With PBEsol, we obtain for Hf4Mn2Ir4NiPtAl4 (space group I-42m) a computed energy gap of 0.00 eV.

Calculations on Ag8CuSn3 (space group No. 156) (at 0.5 GPa) with HSE06+D3(BJ) (remark: doubtful) yield a mean density of states in a window of roughly ±0.4 eV centred on EF of 0.232 states/eV per atom.

With GLLB-SC, we obtain for β-CuCNS (space group No. 160) (-0.8% uniaxial strain along [11-20]) a hole effective mass (harmonic mean over directions) of 0.724 m_0.

With MGGAC, we obtain for C51H33Cl3O4S4 (space group No. 1) (at 2 GPa) (remark: doubtful) an electron effective mass of 4.92 m_0.

Calculations on CePtPO (space group No. 129) with optB88-vdW yield a mean density of states in a window of roughly ±0.2 eV centred on EF of 1.578 states/eV per atom.

Calculations on ordered InP0.5As0.5 (space group No. 115) with r2SCAN yield a polycrystalline longitudinal sound velocity of 4.527 km s⁻¹, a vt (polycrystal) of 2.484 km s⁻¹ and a θD from the mean sound velocity of 274.5 K.

Calculations on TaCu2Al5 (space group No. 139) with AM05 (remark: doubtful: it includes the strain energy of another functional's geometry) yield an E_form of -0.19 eV atom⁻¹.

With PBEsol, we obtain for FeCo2Ni (space group No. 123) an elastic constant C12 of 196.5 GPa, an elastic constant C13 of 190.4 GPa, an elastic constant C33 of 300.7 GPa, an elastic constant C44 of 168.5 GPa, a largest on-site spin moment of 2.602 μB and a VRH Poisson's ratio of 0.299.

Calculations on Sr2NiPt3Si4 (space group No. 115) with PET-OMat-S (machine-learned potential) yield an E_form of -0.82 eV atom⁻¹.

Calculations on TlPbBr3 (space group No. 140) with PET-OMAD-S (machine-learned potential) yield an E_form of -0.92 eV atom⁻¹.

With DSH, we obtain for C2HgN2 (space group No. 122) (+1.5% shear strain between [110] and [001]) a computed energy gap of 8.56 eV.

With PBEsol, we obtain for Nb2NiBi (space group No. 11) (-0.5% biaxial strain in the (010) plane) a mean density of states in a window of roughly ±0.2 eV centred on EF of 0.831 states/eV per atom, a ΔE vs. the undeformed cell of 0.217 meV atom⁻¹ and an average in-plane stress (σxx + σyy)/2 (tensile > 0) of -0.450 GPa.